At the B2GP-PLYP-D3(BJ)//ωB97X-D3(BJ) level, dissociative ionization of gaseous FeI(CO)4 by electron impact to give FeI(CO)3 + CO⁺ + 2 e⁻ (remark: not checked against measurements; a ground state's spin is unsure) shows a 0 K thermochemical threshold energy of 15.43 eV.

According to PBE0-D3(BJ), the gas-phase reaction ZrCp2Cl2 + H2O → ZrCpCl2(OH) + CpH (remark: not checked against measurements; the barrier from the reactants' complex may be much higher) has a ΔH‡ (298 K), one step, relative to separated reactants of 85.1 kJ/mol and a ΔS‡ (298 K, 1 bar), one step, relative to separated reactants of -144 J/(mol K).

At the rev-vdW-DF2 level, Al(CH3)2F_ads on molybdenum (110) (remark: a pose with a barely broken bond is lower; some starts fell apart, so it may be short-lived) shows a zero-point energy change on adsorption (ΔZPE) of -0.01 eV, a net atoms-in-molecules (AIM) charge of the adsorbate of -0.25 e, an adsorption-induced work function shift Δφ for a surface area of 1.12 nm² per adsorbate of -0.17 eV and a largest harmonic frequency of the adsorbed species of 3021 cm^-1.

At the r²SCAN on HSE06 geometries level, Cl on O's site next to a vacancy of O in monoclinic ZrO2 in P21/c (charge -2, spin 1/2, on the O site with 4 Zr at a mean 2.21 Å and the O site with 3 Zr at a mean 2.09 Å, about C1 symmetry, nucleus: Zr with 6 O at 2.10 to 2.30 Å, with the most spin) (remark: hardly checked against measurements for such a metal; the orbital term is left out, and may be large; the isotropic part lacks core polarization; in a test radical the isotropic part was over 25% off the all-electron value) shows a Zr-91 spin-dipolar hyperfine constant A_dip (A∥ = A_iso + 2A_dip) of 5.59 MHz.

At the r²SCAN+rVV10 level, wurtzite-structure AlN containing 4.17 at.% strontium and 4.17 at.% tin relative to total cations (single-domain, fully relaxed Al44Sr2Sn2N48 supercell, one special quasi-random structure) shows a clamped-ion piezoelectric coefficient e33 of -0.44 C/m2, a piezoelectric tensor component e33, internal-displacement contribution of 1.99 C/m2 and a clamped-ion component C33 of the elastic tensor of 443 GPa.

At the r²SCAN+rVV10 + spin-orbit coupling level, Bi adatom on freestanding monolayer 1T-SnS2 (remark: a shallow level, mostly set by the cell's size; depends on the cell's size; such values missed their lab check) shows a transition level ε(0/+) measured from the VBM of 1.53 eV, a transition level ε(0/+) measured down from the CBM of 0.43 eV and a position of the +1/0 defect transition level relative to E_vac of -5.58 eV.

At the r²SCAN+rVV10//rev-vdW-DF2 level, the reaction Mo(NH)F* → MoF* + NH* on Mo/N-terminated β-Mo2N(001) (remark: the same calculation in rev-vdW-DF2 missed its lab check; the barrier may be far too high, as the path may not begin at the reactant's lowest pose) shows a forward activation barrier from the adsorbed reactant of 1.33 eV.

At the r²SCAN + Boltzmann transport with a constant mean free path level, Ca3Pd in Pnma (r2SCAN structure, axes c < a < b) (remark: not checked against measurements) shows a relative resistivity change in a transverse magnetic field (orbital effect, averaged over three axes, B times mean free path of 100 T nm) of 5.9 %, a relative resistivity change in a transverse magnetic field (orbital effect, averaged over three axes, B times mean free path of 1000 T nm) of 120 %, an orbital contribution to the longitudinal magnetoresistance at Bλ = 100 T nm, averaged over x, y and z of 3.2 % and an orbital contribution to the longitudinal magnetoresistance at Bλ = 1000 T nm, averaged over x, y and z of 46 %.

According to PBEsol on HSE06 geometries, a C atom occupying an O lattice site complexed with a Mg atom occupying a Si lattice site in alpha-quartz SiO2 (charge -1, spin 1/2, about C1 symmetry, nucleus: C with 1 O at 1.40 Å, 1 Si at 1.79 Å and 1 Mg at 2.06 Å, part of the defect and with the most spin) has a ¹³C Fermi contact term a of 59.9 MHz, a dipolar ¹³C hyperfine coupling constant T (A∥ = a_iso + 2T) of 64.4 MHz and a net spin within the atom's Voronoi cell of 0.714 electrons.

According to scalar-relativistic r²SCAN, an isolated pair of neutral Al and Cr atoms (lowest electronic state found, spin-unrestricted) has a ⟨S**2⟩ at r = 0.15 Å of 0.76, a ⟨S**2⟩ at r = 0.2 Å of 0.82, a ⟨S**2⟩ at r = 0.25 Å of 0.77, a ⟨S**2⟩ at r = 0.3 Å of 1.02, a ⟨S**2⟩ at r = 0.35 Å of 0.76 and a ⟨S**2⟩ at r = 0.4 Å of 0.76.

According to r²SCAN with a full core hole, an O atom (neighbours In at 2.08 Å (which has 6 O), In at 2.18 Å (6 O), In at 2.26 Å (6 O), In at 2.63 Å (5 O); 2.6 Å from the defect) at an O vacancy (charge 0; the missing O was bonded to 2 In and 1 Zn; nearest metals In at 1.7 Å, In at 1.9 Å, Zn at 2.1 Å, In at 3.4 Å and In at 3.5 Å) in amorphous mixed oxide of indium, gallium and zinc in the atomic proportions 10:1:1 (broadening = 1 eV, energy calibrated to expt. ZnO peak) (remark: not checked against measurements; a learned potential made the glass; it may ionize in a larger cell) has an O K-edge absorption cross section at the 1st of 2 peaks of 1.15 Mb and an oxygen K-edge photoabsorption cross section at peak 2 of 2 of 0.69 Mb.

At the ωB97M-V/SMD//B3LYP-D4 with no outer waters level, TiOF4²⁻ (aq) (distorted tetragonal pyramidal, singlet) shows an intrinsic atomic orbital (IAO) charge of the Ti atom of 1.50 e, a mean partial charge per fluorine ligand in the intrinsic atomic orbital basis of -0.66 e and an IAO charge on the oxo ligand of -0.86 e.

At the HSE06 on r²SCAN geometries level, an In atom (bonded to 5 O; 3.38 Å from the defect) at interstitial H (charge -1; as a hydroxyl; nearest metals Zn at 2.4 Å, Zn at 2.4 Å, Zn at 2.6 Å, Zn at 2.8 Å and Zn at 2.9 Å) in a-InZnO (In:Zn = 1:5) (remark: such values missed their lab check, which had only other elements; a learned potential made the glass; it may ionize in a larger cell; metals trap two of the electrons, and in HSE06 such forms are almost never as stable as charge +1; includes a lasting rearrangement of the glass; the sign means little, as η is near 1) shows a C_Q(¹¹⁵In) of 260 MHz.

At the ωB97M-V//ωB97X-D3(BJ) level, gaseous ReOCl2⁺ (cation of: dichlorooxorhenium) (remark: a ground state's spin is unsure) shows a spin multiplicity of the lowest electronic state of 3.

According to r²SCAN ΔSCF on r²SCAN+rVV10 geometries, a Ru atom (bonded to 7 C) of intact adsorbed tricarbonyl(1,3-cyclohexadiene)ruthenium on hydroxylated m-HfO2(-111) with terminal and bridging OH coverages of 2.3 and 2.3 nm⁻² (areal coverage of 0.76 per square nanometer) (remark: its lab check passed, but had no case like this; its calibration, in a metal, may not carry over; less sure for a transition metal in a compound) has a Ru 3d5/2 BE (vs. E_vac of the adsorbate-free surface, one-point calibration to experiment) of 287.24 eV.

According to rev-vdW-DF2 on r²SCAN+rVV10 geometries, Bi single atom + V_Se(top) in free-standing GaSe monolayer (remark: the same calculation in r2SCAN+rVV10 missed its lab check; may not be converged) has a depth of the deepest binding site below the free-atom energy (positive if bound) of 2.70 eV, a transition-state energy for penetration relative to the free atom of 0.24 eV, an energy at the most stable site relative to an adatom on the pristine sheet of -2.42 eV and an energy difference between the penetration transition state and an adatom on the pristine sheet, positive if the transition state is higher of 0.52 eV.

According to LAK, RhSn2 in Cmce (relaxed using the r2SCAN functional, b the shortest axis and a the longest) has a specific Sharvin conductance, (111) plane of 0.364 ×10¹⁵ S/m².

According to HSE06-D3(BJ)//r²SCAN+rVV10 with a ωB97M-V cluster correction, the etch step (*N)2(*NH)SiF + HF(g) + H2O(g) → (*N)2SiF2···*NH2 + H2O(g) (HF adding across the Si-N back bond (to *NH), with H2O as the proton's relay; biaxially strained by +4%) on β-Si3N4(0001) surface with 6.0 NH2 groups and 6.0 NH groups per nm² (simulation cell of 1.62 nm²) (remark: not checked against measurements) has a ΔE_ads of the co-adsorbed reactant pair (negative if favorable) of -1.12 eV, a reaction energy from separated reactants to separated products of 0.06 eV, a reaction energy from separated reactants to adsorbed products of -0.52 eV and a desorption energy of the gas-phase product of 0.58 eV.

At the HSE06 level, alpha-Ti2Be17 (r2SCAN-relaxed structure) shows a Fermi velocity averaged over the Fermi surface of 6.25 ×10⁵ m/s.

At the PBE0-D3(BJ)//ωB97X-D3(BJ) level, ion-pair dissociation of gaseous Sr(OH) into Sr⁺ and OH⁻ by electron impact (remark: not checked against measurements) shows a 0 K thermochemical threshold energy of 8.12 eV.

At the r2SCAN level, an interstitial F atom in TaN in P-62m (energetically preferred site, F with 4 Ta and 6 N neighbors) shows an energy quantum of the softest of the three localised fluorine vibrations with the host held fixed of 62 meV, a second-lowest of the three local vibrational mode energies of F (host atoms fixed) of 64 meV and a highest F vibrational frequency ħω in the rigid-lattice approximation of 64 meV.

According to r2SCAN, an In atom (bonded to 5 O; 3.33 Å from the defect) at an O vacancy holding one H (charge -1; as H on metal; the missing O was bonded to 3 In; nearest metals In at 2.0 Å, In at 2.0 Å, In at 2.2 Å, In at 3.3 Å and In at 3.8 Å) in a-InZnO (In:Zn = 2:1) (remark: such values missed their lab check, which had only other elements; a learned potential made the glass; the structure isn't a minimum in HSE06; it may ionize in a larger cell; metals trap two of the electrons, and in HSE06 such forms are almost never as stable as charge +1; includes a lasting rearrangement of the glass) has a C_Q(¹¹⁵In) of -133 MHz and an asymmetry η_Q of the quadrupole coupling tensor of 0.75.

At the RPBE-D3//r²SCAN+rVV10 level, SiH2Cl2 adsorbed on 4H-SiC(0001), with one H on each top Si atom (coverage 1.02 per nm², intact) (remark: not checked against measurements) shows an adsorption energy (negative if bound) of -0.26 eV.

At the r²SCAN+rVV10 level, zinc blende Zn0.67Mg0.33O with uncompensated vacancies on 2.08% of the O sites (cell and ions relaxed to zero stress, single Zn32Mg16O47 SQS cell) shows a Bader charge of Zn (average) of 1.23 e, a Bader charge of Mg (average) of 1.73 e and a Bader charge of O (average) of -1.42 e.

According to transition-state theory on r²SCAN+rVV10, the reaction Al(CH3)3(g) → Al(CH3)2* + CH3* (dissociative adsorption; Al(CH3)2 goes to the P atom and CH3 to the In atom) at two bonded surface atoms (bare In and bare P) on clean InP(110) surface (in-plane supercell area of 1.47 nm²) (remark: this method missed its lab check on barriers) has a log10 surface reaction rate constant (s⁻¹, from the adsorbed state, 400 °C) of 10.0, a log10 surface reaction rate constant (s⁻¹, from the adsorbed state, 550 °C) of 10.6 and a log10 surface reaction rate constant (s⁻¹, from the adsorbed state, 700 °C) of 11.1.

According to ωB97M-V/SMD//B3LYP-D4, the first transition state in the aqueous cleavage of the Si-Si bond of Si(SiH3)F2-SiH3 (a cluster model of silicon) by OH⁻ (3 further explicit waters, etchant at 1 mol/L, associative path; at this point: Si-O forms and 2 H transfers) has a WBI(Si–Si_leaving) of 0.94, an IAO atomic charge at the Si centre of 1.15 e, an IAO partial charge of the leaving silicon atom of 0.35 e and a Si-O Wiberg bond order (forming bond) of 0.12.

At the RPBE//r²SCAN+rVV10 level, Si(100)-(2×1), with one H on each dimer atom, after replacing 0.8 H per nm² by Cl (1.18 nm² cell) (remark: r2SCAN+rVV10 missed its lab check on level shifts) shows a shift of the vacuum level from the unmodified surface, relative to the potential deep in the slab of 0.20 eV.

According to r2SCAN, a Ga atom (bonded to 4 O; 3.50 Å from the defect) at interstitial H (charge -1; as H on metal; nearest metals Zn at 1.7 Å, In at 1.9 Å, In at 3.4 Å, Zn at 3.5 Å and Ga at 3.5 Å) in InGaZnO4 in a low-density amorphous state at 4.75 g/cm³ (remark: such values missed their lab check; a learned potential made the glass; usually not the lowest form at this charge; includes a lasting rearrangement of the glass) has a C_Q (e²qQ/h) of ⁷¹Ga of -14.4 MHz and an asymmetry η_Q of the quadrupole coupling tensor of 0.87.

According to r²SCAN+rVV10//rev-vdW-DF2, the reaction Al(acac)I* → Al(acac)* + I* on Al-terminated θ-CuAl2(001) (acac: acetylacetonate) (remark: the same calculation in rev-vdW-DF2 missed its lab check; the surface itself rearranges) has a forward activation barrier from the adsorbed reactant of 0.67 eV.

According to r2SCAN, self-trapped holes (a peroxide at charge +2) in amorphous Ga-Zn oxide (Ga:Zn = 5:1) (charge +2, as a peroxide ion, with O bonded to Ga at 1.89 Å, Zn at 2.01 Å, and O bonded to Ga at 1.89 Å, Zn at 2.09 Å) (remark: a learned potential made the glass; the holes would rather be in the valence band) has an O–O bond length of 1.487 Å, a highest harmonic vibrational frequency of the defect atoms (host fixed) of 880 cm^-1 and a mean q_Bader of that O of -0.70 e.

According to DD-RSH-CAM, a Ca atom occupying a Sn lattice site in rutile SnO2 (remark: the carriers may be the host's own; a charge may not be stable; the host's gap may be too wide) has a transition level ε(0/+) measured from the VBM of 1.10 eV and a transition level ε(0/+) measured down from the CBM of 3.04 eV.

At the r²SCAN+rVV10//rev-vdW-DF2 level, the elementary step SiCl3CH3* + * → CH3* + SiCl3* on Ir(111) (remark: the same calculation in rev-vdW-DF2 missed its lab check; only an estimate, as no saddle converged) shows a forward activation barrier from the adsorbed reactant of 0.58 eV and a TS energy vs. gas-phase reactant of -0.12 eV.